Calculated properties

* molybdenum fluoride MoF6 (Pnma): rev-vdW-DF2 (remark: has imaginary modes) energy of a Im-3m structure above this one 0.026 eV/atom
* zinc-blende AlAs (F-43m), interstitial C: hybrid DFT (HSE06) (remark: a lower state may be missing; this method missed its lab check on levels) zero phonon line (hole capture at charge -1) 1.37 eV, relaxation energy (hole capture at charge -1) 0.51 eV, mean phonon energy (hole capture at charge -1) 37 meV, classical barrier to nonradiative capture (hole capture at charge -1) 0.37 eV, emission peak if radiative (hole capture at charge -1) 0.87 eV, emission width at 300 K (hole capture at charge -1) 0.41 eV
* gas-phase dissociation GaBr3(PMe3)⁺ → GaBr3⁺ + PMe3: ωB97M-V//ωB97X-D3(BJ) (remark: not checked against measurements) dissociation energy at 0 K 2.91 eV
* β-Si3N4(0001) surface with 6.0 NH2/nm² and 6.0 NH/nm², reaction N-H* + SiH4 → N-SiH3* + H2 (first ligand exchange), 1.50 nm² slab cell: rev-vdW-DF2//r2SCAN+rVV10 (remark: r2SCAN+rVV10 missed its lab check on barriers) activation barrier (from the adsorbed state) 1.44 eV, transition-state energy (relative to the separated reactants) 1.26 eV, reverse barrier (from the adsorbed products) 1.87 eV, overall barrier (largest rise from any state to a later one, desorption included) 1.44 eV